Calculated properties

Calculations on a (110)-oriented surface of spinel FeRh2S4 (S termination above Rh, from the bulk band edges) with r²SCAN yield an ionisation energy of 5.53 eV.
Calculations on the (001) surface of Li3Sr2NbN4 (Pnnm) (ending in 2 Li (out of Li2SrN2) over SrN2 (out of Li2SrN2) and Li2Sr2Nb2N4, from the bulk band edges) with r²SCAN yield an ionisation energy of 2.96 eV.